Calculated properties

Within LDA, 1T-PdSe2 [P-3m1] (remark: doubtful) is found to have a mean Fermi velocity of 5.542 10⁵ m/s.
Cs2ZrPCl [P-6m2] was studied in LDA (remark: doubtful: it includes the strain energy of another functional's geometry), where its formation energy equals -0.83 eV per atom.
orthorhombic ordered Sc0.25In0.25Al0.5N [#74] (Imma-ordered, unlike-pair fraction 62%) was studied in rev-vdW-DF2, where its theoretical band gap equals 2.03 eV.
monoclinic Bi4Eu2K4Sn [#8] was studied in PBE+U, where its volume equals 41.6 Å³ per atom.